Relaxed structures from a DFT study of Pt(MeCp)Me3 adsorbed on fluorinated monoclinic HfO2(001), with 7.6 bridging F per nm²

They can include metastable forms and reference structures, such as a clean host or a free molecule. Learned potentials proposed many of the starting structures, and made any amorphous part.

A slab (C9F16H16Hf32O56Pt), relaxed in r2SCAN+rVV10 with the first 28 atoms held:
130
Lattice="10.179 0 0 0 10.3684 0 0 0 31" pbc="T T F"
F 4.031 1.17 5
F 9.121 1.17 5
F 4.032 6.354 5
F 9.121 6.354 5
O 4.256 3.743 5.235
O 9.346 3.743 5.235
O 4.256 8.927 5.235
O 9.346 8.927 5.235
F 1.398 0.967 5.609
F 6.487 0.967 5.609
F 1.398 6.151 5.609
F 6.488 6.151 5.609
Hf 3.034 4.912 6.149
Hf 8.123 4.912 6.149
Hf 3.034 10.096 6.149
Hf 8.123 10.096 6.149
Hf 0.001 2.387 6.374
Hf 5.09 2.387 6.374
Hf 0.001 7.572 6.374
Hf 5.09 7.572 6.374
O 1.676 3.53 6.748
O 6.765 3.53 6.748
O 1.676 8.714 6.748
O 6.765 8.714 6.748
O 3.606 1.24 7.465
O 8.695 1.24 7.466
O 3.606 6.424 7.466
O 8.695 6.424 7.465
O 4.037 3.888 7.769
O 9.127 3.889 7.769
O 4.035 9.074 7.775
O 9.129 9.073 7.77
O 0.855 1.596 8.264
O 5.94 1.598 8.265
O 0.852 6.783 8.261
O 5.943 6.78 8.261
Hf 2.461 2.774 8.666
Hf 7.55 2.772 8.662
Hf 2.455 7.962 8.67
Hf 7.55 7.958 8.663
Hf 4.706 0.228 9.116
Hf 9.807 0.223 9.117
Hf 4.705 5.411 9.111
Hf 9.795 5.412 9.11
O 1.268 4.218 9.447
O 6.363 9.408 9.441
O 6.354 4.212 9.451
O 1.276 9.402 9.466
O 3.138 1.324 10.062
O 8.233 1.324 10.055
O 3.138 6.512 10.056
O 8.228 6.509 10.053
O 3.614 3.842 10.345
O 8.699 3.849 10.339
O 8.711 9.028 10.343
O 3.619 9.036 10.362
O 0.401 6.144 10.944
O 5.481 6.135 10.945
O 5.483 0.948 10.96
O 0.399 0.951 10.959
Hf 2.051 4.946 11.281
Hf 7.133 4.943 11.282
Hf 2.068 10.141 11.319
Hf 7.139 10.123 11.281
Hf 4.285 2.391 11.747
Hf 9.373 2.397 11.725
Hf 4.292 7.587 11.738
Hf 9.395 7.587 11.731
O 0.803 3.576 12.115
O 5.902 3.568 12.137
O 0.834 8.75 12.136
O 5.936 8.714 12.094
O 7.78 1.281 12.639
O 2.706 6.477 12.64
O 7.816 6.462 12.632
O 2.712 1.303 12.66
O 3.148 3.942 12.917
O 8.243 3.931 12.924
O 8.258 9.116 12.923
O 3.175 9.141 12.974
O 10.125 1.669 13.637
O 5.091 6.793 13.631
O 5.048 1.671 13.688
O 10.166 6.836 13.659
Hf 1.639 2.78 13.997
Hf 6.75 2.781 14.009
Hf 6.767 7.933 13.988
Hf 1.673 7.968 14.019
Hf 3.715 5.447 14.245
Hf 8.8 0.267 14.251
Hf 8.812 5.449 14.254
Hf 3.708 0.298 14.393
F 5.339 9.283 14.673
F 0.271 4.221 14.782
F 5.359 4.216 14.79
F 0.247 9.394 14.767
O 2.331 1.404 15.178
O 7.592 1.446 15.187
O 2.518 6.624 15.188
O 7.602 6.619 15.186
F 2.733 3.982 15.385
F 7.806 4.001 15.392
F 2.661 9.173 15.435
F 7.767 9.2 15.388
H 5.856 0.611 16.172
C 4.941 0.705 16.747
H 4.545 2.925 16.734
H 4.173 8.059 16.876
C 4.356 1.958 17.172
H 5.839 8.463 17.337
C 4.788 8.598 17.602
C 4.415 10.041 17.618
H 7.477 2.617 17.82
C 3.438 1.691 18.2
C 3.482 0.284 18.483
H 4.62 8.147 18.58
H 2.795 2.415 18.675
H 7.671 10.027 18.683
C 7.082 2.646 18.837
Pt 5.606 1.22 18.953
H 6.651 3.628 19.038
H 2.886 10.137 19.221
H 7.886 2.453 19.546
C 7.073 10.286 19.56
H 6.598 9.386 19.957
H 7.722 0.344 20.323
C 5.487 1.726 20.935
H 4.793 2.562 21.025
H 6.457 2.019 21.332
H 5.112 0.868 21.494

A slab (C9F16H16Hf32O56Pt), relaxed in r2SCAN+rVV10 with the first 28 atoms held:
130
Lattice="10.179 0 0 0 10.3684 0 0 0 31" pbc="T T F"
F 4.031 1.17 5
F 9.121 1.17 5
F 4.032 6.354 5
F 9.121 6.354 5
O 4.256 3.743 5.235
O 9.346 3.743 5.235
O 4.256 8.927 5.235
O 9.346 8.927 5.235
F 1.398 0.967 5.609
F 6.487 0.967 5.609
F 1.398 6.151 5.609
F 6.488 6.151 5.609
Hf 3.034 4.912 6.149
Hf 8.123 4.912 6.149
Hf 3.034 10.096 6.149
Hf 8.123 10.096 6.149
Hf 0.001 2.387 6.374
Hf 5.09 2.387 6.374
Hf 0.001 7.572 6.374
Hf 5.09 7.572 6.374
O 1.676 3.53 6.748
O 6.765 3.53 6.748
O 1.676 8.714 6.748
O 6.765 8.714 6.748
O 3.606 1.24 7.465
O 8.695 1.24 7.466
O 3.606 6.424 7.466
O 8.695 6.424 7.465
O 4.037 3.888 7.769
O 9.127 3.889 7.769
O 4.035 9.074 7.775
O 9.129 9.073 7.77
O 0.855 1.596 8.264
O 5.941 1.597 8.264
O 0.852 6.783 8.261
O 5.944 6.78 8.26
Hf 2.462 2.774 8.666
Hf 7.549 2.772 8.662
Hf 2.455 7.962 8.67
Hf 7.55 7.958 8.663
Hf 4.706 0.227 9.116
Hf 9.807 0.223 9.117
Hf 4.705 5.412 9.111
Hf 9.794 5.412 9.11
O 1.268 4.217 9.447
O 6.354 4.214 9.45
O 6.36 9.403 9.446
O 1.276 9.401 9.466
O 3.138 1.324 10.063
O 8.233 1.324 10.055
O 3.138 6.512 10.055
O 8.228 6.509 10.053
O 3.615 3.842 10.343
O 8.7 3.849 10.339
O 8.71 9.029 10.344
O 3.619 9.037 10.362
O 0.4 6.143 10.944
O 5.482 6.138 10.946
O 5.485 0.949 10.957
O 0.4 0.951 10.959
Hf 2.052 4.946 11.279
Hf 7.133 4.943 11.282
Hf 2.068 10.14 11.32
Hf 7.139 10.123 11.282
Hf 4.286 2.39 11.745
Hf 9.375 2.398 11.724
Hf 4.294 7.59 11.739
Hf 9.393 7.586 11.732
O 0.805 3.576 12.115
O 5.905 3.563 12.13
O 0.833 8.749 12.136
O 5.929 8.728 12.11
O 7.784 1.281 12.637
O 2.707 6.479 12.637
O 7.812 6.462 12.633
O 2.712 1.302 12.664
O 3.15 3.942 12.914
O 8.245 3.93 12.923
O 8.257 9.114 12.923
O 3.176 9.142 12.974
O 10.13 1.668 13.637
O 5.085 6.802 13.634
O 5.053 1.663 13.68
O 10.163 6.835 13.658
Hf 1.643 2.778 13.996
Hf 6.754 2.776 14.005
Hf 6.762 7.939 13.997
Hf 1.673 7.964 14.017
Hf 8.804 0.265 14.249
Hf 3.712 5.449 14.242
Hf 8.809 5.448 14.254
Hf 3.711 0.297 14.394
F 5.331 9.277 14.726
F 0.274 4.22 14.783
F 5.372 4.231 14.763
F 0.25 9.394 14.766
O 2.34 1.406 15.184
O 7.597 1.444 15.185
O 2.504 6.611 15.184
O 7.598 6.617 15.186
F 2.742 3.977 15.382
F 7.807 3.997 15.393
F 2.663 9.16 15.429
F 7.774 9.2 15.388
H 5.871 0.579 16.255
C 4.942 0.826 16.752
H 4.946 3.083 16.754
C 4.531 2.161 17.13
H 4.216 9.215 17.515
C 4.134 10.291 17.525
C 3.444 2.071 18.02
H 1.72 3.31 17.96
H 7.645 2.016 18.069
C 3.208 0.676 18.276
C 2.636 3.202 18.548
H 3.181 4.144 18.479
H 2.423 0.277 18.9
Pt 5.393 1.173 19.036
C 7.205 2.141 19.061
H 7.048 3.202 19.259
H 6.99 9.486 19.256
H 2.349 3.038 19.588
H 7.873 1.727 19.815
C 6.338 9.979 19.98
H 5.583 9.274 20.332
H 4.729 2.952 20.806
H 6.934 10.315 20.827
C 5.151 1.951 20.914
H 6.097 2.017 21.449
H 4.463 1.313 21.471
